Calculated properties

According to r2SCAN meta-GGA, tetragonal Sn₃GeO₈ in P4̄m2 (under 10 GPa pressure) has an ε(0) of 11.1.
According to GGA-PBEsol, tetragonal AlInNa₂Se₄ in I4̄ has an ε(0) of 8.6.
At the r2SCAN meta-GGA level, tetragonal Zn₃Be₂S₄Se in I4̄m2 (sheared by +2.4% between the [100] and [001] axes) shows an ε(0) of 8.2.
At the GGA-PBEsol level, hexagonal RbSi in P6̄2m (remark: doubtful) shows an ε(0) of 8.7.
At the GGA-PBEsol level, triclinic Zn₂ScSbSO₅ in P1 shows an ε(0) of 19.3.
In the lab, ZrO2 (phase not stated) shows a static permittivity of 25 (gate dielectric). At the GGA-PBEsol level, ZrO2 in Pca21 (+1% biaxial strain in the (010) plane) shows an ε(0) of 27.4.
According to GGA-PBEsol, monoclinic HfSn₂GeN₄ in Cm (+3% uniaxial deformation along [010]) has an ε(0) of 22.7.
At the GGA-PBEsol level, trigonal Ta₂K₃PO₉ in P3̄m1 shows an ε(0) of 49.2.